First-principles data

Formula, Method, Remark, Work of separation [J/m²]
hexagonal AuSn(10-11) on a tetragonal BaHfN2(001) substrate, r2SCAN+rVV10, this method failed a lab check: work of separation, 1.34